DFT results

An isolated sheet of GeSSe3Zr (Cmc2_1, #36) (2-layer stack) was studied in r²SCAN, where its ionization potential equals 5.25 eV.
The point defect Mo_Al in AlCTi3 (R-3m, #166) (1 out of 7) was studied in GGA-PBEsol, where its substitution energy equals 1.77 eV.
Within HSE06, the point defect Hf_Ta^0 (site 5 of 5) in C8HfTa7 (P2/m, #10) (32-atom supercell, referenced to the pure elements) (remark: doubtful: it includes the strain energy of another functional's geometry) is found to have a formation energy of -0.83 eV.
A neutral Te vacancy in Mn3Si2Te6 (P-31c) (44-atom cell, from the pure elements) was studied in MACE-MPA-0 (machine-learned potential) (remark: not the ground state), where its formation energy equals 1.59 eV.
An isolated sheet of ordered ZrS1.75Se0.25 (Cm, #8) (2-layer stack) was studied in HSE06+D3, where its ionization potential equals 6.88 eV.
A neutral N vacancy (site 1 of 2) in ScTi5N6 (C2/m) (36-atom cell) was studied in r²SCAN, where its mean outward shift of the defect site's first shell of neighbours equals 0.091 Å and its largest shift of a host atom equals 0.110 Å.
The point defect Al_Ti^0 in Al2FeMnPt2Ti2 (P-4m2, #115) (32-atom supercell, referenced to the pure elements) was studied in SevenNet-l3i5 (machine-learned potential), where its formation energy equals 0.43 eV.
Within rVV10, the point defect Sn_Ta (site 1 of 2) in 4Hc-Se2Ta (P6_3mc, #186) (1 out of 12) is found to have a density of states within about 0.4 eV of the Fermi level of 0.661 states/eV per atom.
Within r²SCAN, PtRuScSn(100) surface (I-4m2, #119) (8.6 Å thick film) is found to have a mean distance to the nearest neighbour of 2.690 Å, a distance between the film's outermost nuclei of 7.056 Å and a shortest distance between two atoms of 2.576 Å.
CeOs2Si2(100) surface (I4/mmm, #139) (4.2 Å thick film) was studied in r²SCAN, where its work function equals 4.37 eV.
The (100) surface of CaRh2Al2 (P4/mbm) (3.7 Å film) was studied in HSE06 (remark: doubtful: it includes the strain energy of another functional's geometry), where its surface energy equals 1.91 J/m2.
As4Ga8PSb3 (Cm, #8) was studied in HISS, where its calculated widest gap near the Fermi level equals 1.010 eV and its calculated gap between filled and empty levels equals 1.010 eV.
Within LDA, the point defect Vac_Sb^0 in AsPSb2Zr4 (P-3m1, #164) (32-atom supercell, referenced to the pure elements) (remark: doubtful: it includes the strain energy of another functional's geometry) is found to have a formation energy of 3.80 eV.
Within r²SCAN, Ga2LaSc(110) surface (Fm-3m, #225) (10.0 Å thick film) is found to have a work function of 3.30 eV.
Within r²SCAN, the point defect Zr_Ta in MoTaW6 (P4/mmm, #123) (1 out of 4) is found to have a density of states within about 0.4 eV of the Fermi level of 0.388 states/eV per atom.
Within rev-vdW-DF2, a neutral Te-on-S antisite (site 2 of 2) in Mo2S2SeTe (P3m1) (24-atom cell, from the pure elements) is found to have a formation energy of 1.28 eV.